DFT results

Compound; Symmetry; Theory; Remark; ΔEf [eV atom⁻¹]; experiment
HfTi4Se5Te5; P3m1; PET-OMAD-S (machine-learned potential); doubtful: it includes the strain energy of another functional's geometry; -0.9; -
TaPbC2; P3m1; r2SCAN+rVV10; -; 0.8; -
Cr-Mo-Co compound Cr₂MoCo₅; Cmmm; WC; doubtful: it includes the strain energy of another functional's geometry; 0.1; -
zinc titanium bromide (ZnTiBr₆); Fm3̄m; PBEsol; -; -1.0; -
CdGa₂S₂Se₂; P1; PBEsol; -; -0.6; -
Co₂Si (dicobalt silicide); P6₃/mmc; WC; doubtful: it includes the strain energy of another functional's geometry; -0.4; Co2Si (Pnma): formation enthalpy = -117.2 kJ/mol (298 K)
TaNbPtCo3; R3m; PBEsol; -; -0.3; -
CdS (cadmium sulfide); P4₂/mnm; r2SCAN+D3(BJ); doubtful: it includes the strain energy of another functional's geometry; -0.8; CdS (hexagonal, P63mc): formation enthalpy = -149.4 kJ/mol (298 K)
Cr4Zn2CO; P-3m1; BLYP; "not the ground state; doubtful: it includes the strain energy of another functional's geometry"; -0.2; -
HfCuF6; P-3; PBEsol; -; -2.8; -
ScInGaAlSe₆; R3; PBEsol; -; -0.8; -
BaInSiF; P4/nmm; LDA; -; -1.8; -
Ni-Au compound NiAu₅; C2/m; r2SCAN; -; 0.1; -
V-Fe compound V₇Fe; I4/mmm; MACE-MPA-0 (machine-learned potential); -; -0.1; -
Cu₃NbSe₃Te; R3m; LDA; -; -0.4; -
Co₂C (dicobalt carbide); P3̄1m; RPA@r2SCAN; -; 0.3; Co2C (Pnnm): formation enthalpy = 16.7 kJ/mol (298 K)
Zr-Au-Ga compound ZrAuGa; P6₃/mmc; PET-OMat-S (machine-learned potential); -; -0.6; -
PtPd2Al; P4/mmm; rMS-RPBEl; -; -0.7; -
beryllium cadmium tin oxide (BeCdSnO₄); I4̄; TM; -; -1.8; -
Sr₆SnSiO₂; P4/mmm; PBEsol; -; -1.5; -
Sc4ZrAg; P4/mmm; PET-OMat-S (machine-learned potential); -; -0.1; -
Hf6VSb2; P-62m; PBEsol; -; -0.4; -
Cs₂MnF₄ (cesium tetrafluoromanganate(II)); I4/mmm; PBEsol; -; -2.6; -
WNi7; Fm-3m; HSE06; doubtful: it includes the strain energy of another functional's geometry; 0.2; -
lithium lanthanum titanium oxide (LiLaTi₂O₆); R3; HSE06; -; -3.2; -
CdSiCl₆; R3̄; HSE06; -; -1.0; -
CuSnOS; P4/nmm; MACE-MPA-0 (machine-learned potential); doubtful: it includes the strain energy of another functional's geometry; -0.5; -
Ni-Pd-Co compound Ni₆PdCo; P4/mmm; r2SCAN-L; doubtful: it includes the strain energy of another functional's geometry; 0.0; -
hafnium titanium telluride (Hf₂TiTe₆); C2/m; HSE06+D3(BJ); doubtful: it includes the strain energy of another functional's geometry; -0.9; -
Co4Fe3Pd; P-6m2; rSCAN; doubtful: it includes the strain energy of another functional's geometry; 0.1; -
SiGe₂C; P3m1; rev-vdW-DF2; -; 1.0; -
strontium vanadium manganese phosphide (SrVMnP₂); I4̄m2; RPA@PBEsol; doubtful: it includes the strain energy of another functional's geometry; -0.9; -